Crystal; Functional; Remark; Result
amorphous Zr38Hf35Ti27 oxide; r²SCAN+rVV10; a learned potential made the glass; "mass density (ρ) 6.540 g/cm^3; Young's modulus 141 GPa; mean number of nearest neighbours around a cation 6.27; average bond length 2.076 Å; energy of formation from the elements -3.59 eV per atom"
amorphous Ge20Te80; a learned potential; -; "mass density (ρ) 5.382 g/cm^3; number density of atoms 27.79 atoms/nm³; ⟨CN⟩ 2.595"
Al₀.₅₆Hf₀.₂₂Zr₀.₂₂O₁.₄₅₁N₀.₁₇₉ glass; r²SCAN+rVV10; a learned potential made the glass; "mass density (ρ) 5.420 g/cm^3; Young's modulus 154 GPa; mean number of nearest neighbours around a cation 5.29; average bond length 1.980 Å; energy of formation from the elements -3.19 eV per atom"
Ge₂₉As₂₅Se₄₆ glass; r²SCAN+rVV10; a learned potential made the glass; "mass density (ρ) 4.506 g/cm^3; Young's modulus 23.6 GPa; CN_avg 2.83; average bond length 2.430 Å; energy of formation from the elements -0.0978 eV per atom"
49.3Al₂O₃–50.7HfO₂ glass (mol%); r²SCAN+rVV10; a learned potential made the glass; "mass density (ρ) 5.761 g/cm^3; Young's modulus 154 GPa; mean number of nearest neighbours around a cation 5.14; average bond length 1.929 Å; energy of formation from the elements -3.41 eV per atom"
amorphous Ge44Ti32Ta14La10 oxide; r²SCAN+rVV10; a learned potential made the glass; "mass density (ρ) 4.788 g/cm^3; Young's modulus 73.8 GPa; mean number of nearest neighbours around a cation 5.12; average bond length 1.961 Å; energy of formation from the elements -2.62 eV per atom"
40.9Y₂O₃–42.5HfO₂–12.6La₂O₃–3.9Ta₂O₅ glass (mol%); r²SCAN+rVV10; a learned potential made the glass; "mass density (ρ) 6.704 g/cm^3; Young's modulus 115 GPa; mean number of nearest neighbours around a cation 6.43; average bond length 2.270 Å; energy of formation from the elements -3.76 eV per atom"
38.9In₂O₃–47.2ZnO–13.9GeO₂ glass (mol%); r²SCAN+rVV10; a learned potential made the glass; "mass density (ρ) 6.317 g/cm^3; Young's modulus 103 GPa; mean number of nearest neighbours around a cation 5.11; average bond length 2.086 Å; energy of formation from the elements -1.71 eV per atom"
amorphous Hf93Al7 oxynitride with 5% N; r²SCAN+rVV10; a learned potential made the glass; "mass density (ρ) 9.378 g/cm^3; Young's modulus 160 GPa; mean number of nearest neighbours around a cation 6.38; average bond length 2.104 Å; energy of formation from the elements -3.59 eV per atom"
glassy Co₇₇P₁₈B₅; r2SCAN; a learned potential made the glass; "mass density (ρ) 8.066 g/cm^3; CN_avg 11.9; average bond length 2.454 Å; energy of formation from the elements -0.0898 eV per atom"
Ga₁₂Ge₁₁.₅Sb₈Se₆₈.₅ glass; a learned potential; -; "mass density (ρ) 4.480 g/cm^3; number density of atoms 33.49 atoms/nm³; ⟨CN⟩ 2.655"
49.7ZrO₂–32.8TiO₂–11.6HfO₂–5.8Y₂O₃ glass (mol%); r²SCAN+rVV10; a learned potential made the glass; "mass density (ρ) 5.414 g/cm^3; Young's modulus 126 GPa; mean number of nearest neighbours around a cation 6.27; average bond length 2.099 Å; energy of formation from the elements -3.58 eV per atom"
53.5ZrO₂–39.6SiO₂–7Y₂O₃ glass (mol%); r²SCAN+rVV10; a learned potential made the glass; "mass density (ρ) 4.247 g/cm^3; Young's modulus 105 GPa; mean number of nearest neighbours around a cation 5.44; average bond length 2.017 Å; energy of formation from the elements -3.40 eV per atom"
amorphous In75Ga25 oxide; r²SCAN+rVV10; a learned potential made the glass; "mass density (ρ) 6.510 g/cm^3; Young's modulus 103 GPa; mean number of nearest neighbours around a cation 5.36; average bond length 2.106 Å; energy of formation from the elements -1.82 eV per atom"
amorphous As13Se87; r²SCAN+rVV10; a learned potential made the glass; "mass density (ρ) 4.272 g/cm^3; Young's modulus 13.0 GPa; CN_avg 2.13; average bond length 2.382 Å; energy of formation from the elements 0.0554 eV per atom"
amorphous Al76Hf24 oxide; r²SCAN+rVV10; a learned potential made the glass; "mass density (ρ) 5.030 g/cm^3; Young's modulus 157 GPa; mean number of nearest neighbours around a cation 5.01; average bond length 1.896 Å; energy of formation from the elements -3.36 eV per atom"